cubic silicon (100)/orthorhombic yttrium scandate (100) heterointerface, lattice match 3
functional: r²SCAN+rVV10 with HSE06 band edges
valence band discontinuity ΔEv (positive if higher in Si): 3.75 eV
conduction band discontinuity ΔEc (positive if higher in Si): -1.43 eV

tetragonal OsAl₂ (001) on tetragonal magnesium fluoride (110)
functional: r²SCAN+rVV10
ideal work of separation (W_sep): 1.10 J m-2
shortest distance across the interface: 1.88 Å
interface dipole barrier: -0.472 eV

cubic molybdenum (111) on trigonal Ti₃O (0001)
functional: r²SCAN+rVV10
ideal work of separation (W_sep): 4.54 J m-2
shortest distance across the interface: 2.32 Å
contact potential difference (CPD): -0.689 eV

hexagonal cobalt (101̄1) on orthorhombic potassium niobate (010)
functional: r²SCAN+rVV10
shortest distance across the interface: 1.99 Å
interface dipole barrier: 0.591 eV

hexagonal nickel nitride (101̄1) on monoclinic arsenic triselenide (010)
functional: r²SCAN+rVV10
shortest distance across the interface: 2.24 Å
interface dipole barrier: -0.269 eV

rhombohedral KYS₂ (101̄4)/cubic thorium dioxide (110) heterointerface, lattice match 2
functional: r²SCAN+rVV10 with HSE06 band edges
valence band discontinuity ΔEv (positive if higher in KYS₂): 1.64 eV
conduction band discontinuity ΔEc (positive if higher in KYS₂): -1.13 eV

bismuth oxychloride/W₀.₅Mo₀.₅S₂ vdW heterojunction
functional: HSE06 with r²SCAN's spin-orbit shift
calculated band gap of W0.5Mo0.5S2: 2.05 eV
calculated band gap of BiOCl: 3.51 eV

trigonal Rb₂PtC₂ (101̄0)/trigonal silicon nitride (101̄0) heterointerface
functional: r²SCAN+rVV10 with HSE06 band edges
valence band discontinuity ΔEv (positive if higher in Rb₂PtC₂): 0.958 eV
conduction band discontinuity ΔEc (positive if higher in Rb₂PtC₂): -3.70 eV

trigonal silicon ditelluride (011̄1) on cubic gold (100), lattice match 3
functional: r²SCAN+rVV10
ideal work of separation (W_sep): 1.23 J m-2
shortest distance across the interface: 2.52 Å
contact potential difference (CPD): -0.314 eV

tetragonal copper gallium diselenide (110)/tetragonal zinc tin phosphide (110) heterointerface
functional: r²SCAN+rVV10 with HSE06 band edges
valence band discontinuity ΔEv (positive if higher in CuGaSe₂): 0.0405 eV
conduction band discontinuity ΔEc (positive if higher in CuGaSe₂): -0.313 eV

cubic boron arsenide (111)B/hexagonal potassium phosphide (0001) heterointerface, lattice match 3
functional: r²SCAN+rVV10 with HSE06 band edges
valence band discontinuity ΔEv (positive if higher in BAs): 0.467 eV
conduction band discontinuity ΔEc (positive if higher in BAs): 1.35 eV

cubic tantalum carbide (100) on cubic potassium hydride (100)
functional: r²SCAN+rVV10
remark: this method failed a lab check: work of separation
ideal work of separation (W_sep): 0.622 J m-2

cubic YPt₃ (100) on monoclinic Ag₂SiS₃ (001)
functional: r²SCAN+rVV10
shortest distance across the interface: 2.43 Å

cubic gallium arsenide (100)/tetragonal Sr₃Ti₂O₇ (001) heterointerface
functional: r²SCAN+rVV10 with HSE06 band edges
valence band discontinuity ΔEv (positive if higher in GaAs): 2.99 eV
conduction band discontinuity ΔEc (positive if higher in GaAs): 0.840 eV

tetragonal zinc tin arsenide (110)/tetragonal magnesium fluoride (101) heterointerface, lattice match 2
functional: r²SCAN+rVV10 with HSE06 band edges
valence band discontinuity ΔEv (positive if higher in ZnSnAs₂): 5.45 eV
conduction band discontinuity ΔEc (positive if higher in ZnSnAs₂): -3.54 eV

P6/mmm ThNi2(10-10) on F-43m CdTe(110)
functional: r²SCAN+rVV10 with HSE06 band edges
remark: this method failed a lab check: a barrier's change between two metals on one substrate
n-type Schottky barrier height: 0.0663 eV
p-type Schottky barrier height: 1.22 eV

tetragonal copper dialuminide (101) on tetragonal AlInP₂ (100) [zincblende (110)]
functional: r²SCAN+rVV10
remark: this method failed a lab check: work of separation
ideal work of separation (W_sep): 1.40 J m-2

titanium dioxide (110) (P4₂/mnm) contacted by orthorhombic titanium monosilicide (001)
functional: r²SCAN+rVV10 with HSE06 band edges
remark: this method failed a lab check: a barrier's change between two metals on one substrate
n-type Schottky barrier height: 0.404 eV
p-type Schottky barrier height: 2.97 eV

PdSc/silica interface
functional: r2SCAN
remark: a learned potential made the glass
gate electrode EWF: 3.47 eV
vacuum WF of the gate electrode with the dielectric removed: 3.09 eV
unrelaxed W_sep: 2.42 J m-2

tetragonal tin monoxide (001) contacted by hexagonal tantalum diboride (0001)
functional: r²SCAN+rVV10 with HSE06 band edges
remark: this method failed a lab check: a barrier's change between two metals on one substrate
n-type Schottky barrier height: -0.0761 eV
p-type Schottky barrier height: 0.318 eV

orthorhombic GeAsSe (001)/cubic cadmium telluride (110) heterointerface
functional: r²SCAN+rVV10 with HSE06 band edges
valence band discontinuity ΔEv (positive if higher in GeAsSe): -0.499 eV
conduction band discontinuity ΔEc (positive if higher in GeAsSe): 0.488 eV

molybdenum/alumina interface
functional: r²SCAN with HSE06 band edges
remark: a learned potential made the glass; doubtful
p-type Schottky barrier height: 4.40 eV

cubic chromium (100) on cubic aluminum (100)
functional: r²SCAN+rVV10
ideal work of separation (W_sep): 3.35 J m-2
shortest distance across the interface: 2.51 Å
contact potential difference (CPD): -0.531 eV

tantalum nitride (101̄1) (P6̄2m) on hexagonal tantalum diboride (101̄1)
functional: r²SCAN+rVV10
ideal work of separation (W_sep): 2.79 J m-2
shortest distance across the interface: 1.55 Å
contact potential difference (CPD): -0.336 eV